First-principles data

[LDA] ordered Ba0.5Ca0.5Te in P4/mmm: volume = 36 Å³/atom
[GGA-PBEsol] MgIn2Se4 in I-42m: volume = 28 Å³/atom
[rVV10] Bi2STeCl2 in P3m1: volume = 31 Å³/atom
[GFN1-xTB (tight binding)] ordered Zr0.25Ti0.75S2 in R-3m: volume = 20 Å³/atom